| compound | symmetry | case | functional | remark | surface energy per unit area [J m-2] | observed |
|---|---|---|---|---|---|---|
| KO3Br | R3m | (11-20) surface, film thickness 5.9 Å | GGA-PBEsol | - | 0.2 | - |
| Pt2Mo-type VNi2 | - | (001) surface, film thickness 3.8 Å | DFT-LDA | doubtful: it includes the strain energy of another functional's geometry | 3.4 | - |
| InGa2Al2Sb5 | R3m | (11-20) surface, film thickness 6.6 Å | r²SCAN | - | 0.6 | - |
| B2 PdCu | Pm-3m | (110) surface, film thickness 14.7 Å | PET-MAD-S 1.6 (machine-learned potential) | - | 1.7 | - |
| WC-type MoN | - | (11-20) surface, film thickness 7.1 Å | PET-OMAD-S (machine-learned potential) | - | 2.1 | - |
| FePtNi2 | Pmmm | (110) surface, film thickness 4.2 Å | GGA-PBE | - | 1.7 | - |
| LaCu2Ge2 | I4/mmm | (100) surface, 4.2 Å film | GGA-PBE | - | 1.2 | - |
| marcasite FeTe2 | - | (010) surface, film thickness 12.3 Å | MACE-MPA-0 (machine-learned potential) | - | 0.5 | - |
| CdHg4ZnSe6 | Cm | (010) surface, film thickness 6.4 Å | MACE-MPA-0 (machine-learned potential) | - | 0.2 | - |
| C49 HfSi2 | - | (001) surface, film thickness 9.1 Å | rev-vdW-DF2 | doubtful: it includes the strain energy of another functional's geometry | 1.7 | - |
| AlN | F-43m | (110) surface, 4.6 Å film | PBE+D3(BJ) | doubtful: it includes the strain energy of another functional's geometry | 2.8 | - |
| rutile (TiO2) | - | (001) surface, film thickness 7.4 Å | SevenNet-0 (machine-learned potential) | - | 1.4 | TiO2 (rutile, P42/mnm): mean surface energy = 2.2 J/m² (surface enthalpy) |
| PbWS4 | I4_1/a | (001) surface, film thickness 7.8 Å | PET-MAD-S 1.6 (machine-learned potential) | - | 0.1 | - |
| TaWN2 | P-6m2 | (11-20) surface, film thickness 8.7 Å | r2SCAN+SOC | doubtful: it includes the strain energy of another functional's geometry | 2.3 | - |
| ZrSiTe | P4/nmm | (100) surface, film thickness 7.4 Å | GGA-PBE | doubtful: it includes the strain energy of another functional's geometry | 1.4 | - |
| RuIr | R-3m | (11-20) surface, film thickness 6.7 Å | SevenNet-l3i5 (machine-learned potential) | - | 2.9 | - |
| MnFeGaBi | Pmn2_1 | (100) surface, film thickness 8.2 Å | MACE-MPA-0 (machine-learned potential) | - | 0.8 | - |
| Fe4Co | C2/m | (100) surface, film thickness 6.9 Å | r²SCAN | doubtful: it includes the strain energy of another functional's geometry | 3.4 | - |
| Hf2CN | R-3m | (11-20) surface, film thickness 6.4 Å | PET-OMat-S (machine-learned potential) | - | 2.9 | - |
| In2Ga3As5 | R3m | (11-20) surface, film thickness 6.2 Å | DFT-LDA | doubtful: it includes the strain energy of another functional's geometry | 0.7 | - |
| SrHfRu4Si4 | C2/m | (010) surface, film thickness 6.2 Å | GGA-PBEsol | - | 2.2 | - |
| CsCl-type CsH | - | (110) surface, film thickness 21.8 Å | GGA-PBEsol | doubtful: it includes the strain energy of another functional's geometry | 0.2 | - |
| trigonal SrGe2 | - | (11-20) surface, film thickness 8.2 Å | r²SCAN | - | 0.7 | - |
| ferroelectric LiTaO3 | R3c | (11-20) surface, film thickness 7.8 Å | vdW-DF | doubtful: it includes the strain energy of another functional's geometry | 1.4 | - |
| β-Ga2O3 | - | (100) surface, film thickness 11.9 Å | GGA-PBEsol | - | 0.6 | - |
| Sn2GeSeTe2 | P3m1 | (11-20) surface, film thickness 4.3 Å | WC | doubtful: it includes the strain energy of another functional's geometry | 0.3 | - |
| zinc-blende AlP | F-43m | (110) surface, film thickness 5.8 Å | r²SCAN | doubtful: it includes the strain energy of another functional's geometry | 1.1 | - |
| PdPtSbI | P3m1 | (11-20) surface, 4.2 Å film | PET-OMAD-S (machine-learned potential) | - | 0.4 | - |
| LiTiO2 | P4/mmm | (110) surface, 8.4 Å film | MACE-MPA-0 (machine-learned potential) | - | 0.4 | - |
| Zr2CN | P4/mmm | (110) surface, 9.3 Å film | WC | doubtful: it includes the strain energy of another functional's geometry | 1.6 | - |
| NbMoPd2Si2 | Pmn2_1 | (100) surface, film thickness 5.6 Å | PET-OMat-S (machine-learned potential) | - | 2.1 | - |
| delta-AuSn | P63/mmc | (10-10) surface, 7.6 Å film | PET-OMAD-S (machine-learned potential) | - | 0.7 | - |